First-principles data

crystal & space group & system & theory & remark & hole mass (harmonic mean over directions) [m_e] \\
\hline
hexagonal CaPdO$_{3}$ & P6$_{3}$22, hexagonal & - & r2SCAN meta-GGA & doubtful & 3.056 \\
cubic Pb$_{2}$SiGeO$_{6}$ & Fm$\bar{3}$m, cubic & - & vdW-DF3-opt2 & doubtful: the gap is so narrow that the bands may be inverted & 0.491 \\
tetragonal FeWO$_{4}$Cl & P4/nmm, tetragonal & 2D sheet, 2L & TASK & not the ground state; doubtful & 4.025 \\
tetragonal AgAl$_{3}$In$_{2}$Se$_{8}$ & P$\bar{4}$, tetragonal & - & AK13 & - & 1.297 \\